Simulation summary

When 2H-NbS2 (space group P63/mmc) is calculated with TM, the electronic density of states near the Fermi level (within about 0.4 eV) is 0.708 states/eV per atom.
When Bi3SbSeTe5 (space group Cm) is calculated with HSE06+D3(BJ), the calculated max. energy gap near E_F is 0.764 eV and the calculated energy of the lowest unoccupied state relative to the highest occupied state is 0.764 eV.
We ran PET-OMat-S (machine-learned potential) on Ni3AgSn2Bi (space group Cm) (remark: without LO-TO splitting) and found that its highest phonon wavenumber at q = 0 (without LO–TO splitting) is 235 1/cm.
When the (11-20) facet of Sn6AuPd3 (space group R-3m) (4.4 Å thick film) is calculated with rev-vdW-DF2, the calculated band gap E_g is 0.0 eV.
We ran hybrid DFT (HSE06) on the (0001) facet of SnRuMg2 (space group P63/mmc) (8.6 Å thick film) and found that its E_vac − E_F is 3.2 eV.
We ran DFT (r2SCAN) on the (100) facet of Cd5S3Te2 (space group Imm2) (8.6 Å thick film) and found that its calculated min. direct gap is 1.994 eV.
We ran DFT (PBEsol) on the (100) facet of CoFe3Mn (space group Imm2) (6.0 Å thick film) (remark: doubtful) and found that its E_vac − E_F is 4.2 eV.
When MgCaBa3 (space group Cmcm) is calculated with hybrid DFT (HSE06) (remark: doubtful: it includes the strain energy of another functional's geometry), the formation energy is 0.0 eV per atom.